DFT results

Q: What does r²SCAN+rVV10 give for GST-124 (#55)?
A: The mh* (∥ c) is 0.25 m₀, the mh* (∥ a) is 0.29 m₀ and the b-axis hole effective mass is 6.4 m₀.

Q: What does r2SCAN meta-GGA give for Ge3O4 (#55)?
A: The mh* (∥ c) is 0.61 m₀, the mh* (∥ a) is 2.5 m₀ and the b-axis hole effective mass is 4.3 m₀.

Q: What does r2SCAN meta-GGA give for HoAgZrS4 (#74)?
A: The mh* (∥ a) is 0.28 m₀, the mh* (∥ c) is 0.79 m₀ and the b-axis hole effective mass is 2.2 m₀.

Q: What does r²SCAN+rVV10 give for Cs5AgAs2 (#166)?
A: The in-plane (ab) hole effective mass is 1.1 m₀ and the mh* (∥ c) is 0.85 m₀.